First-principles data

| Crystal | Symmetry | Method | Formation enthalpy [eV atom⁻¹] |
|---|---|---|---|
| Br6InMgTm | #163 | r2SCAN+rVV10 | -1.7 |
| PuNi3-type Ni3Y | - | r²SCAN | -0.3 |
| Au4BiSb3 | #221 | r²SCAN | 0.0 |
| Mg3Pt5 | #55 | r²SCAN | -0.8 |
| CaIr3Ni2 | #191 | r²SCAN | -0.2 |
| Ag5Ba12In | #71 | r²SCAN | -0.2 |
| AuMg2N | #166 | r²SCAN | -0.7 |
| C10H8Cl2O3 | #9 | r2SCAN+rVV10 | -0.3 |